Computed values

Within r²SCAN+U, orthorhombic NiF2 in Pbcn is found to have a magnetization M of 0.00 μ_B/atom.

monoclinic GaSiBO5 in P2_1/c was studied in r²SCAN, where its magnetization M equals 0.00 μ_B/atom.

Within r²SCAN, tetragonal CoNiSi4 in P4/mmm is found to have a magnetization M of 0.00 μ_B/atom.

Within r²SCAN+U, NaCo2F6 in P312 is found to have a magnetization M of 0.11 μ_B/atom.